DFT results

According to r2SCAN molecular dynamics, one impact of a neutral 15 eV Ar atom on chlorine-terminated silicon (100) in the 2×1 reconstruction (one Cl at each end of every dimer) (incident along the normal, aimed at a point 0.1 Å from the highest Si atom, on a line that passes 0.75 Å from Cl 1.9 Å above the top and 0.10 Å from Si at the top, slab at 0 K, depths below the host's highest atom, negative above it) (remark: one trajectory, not a mean) has a ΔE_pot(t = 477.9 fs) of 7.22 eV.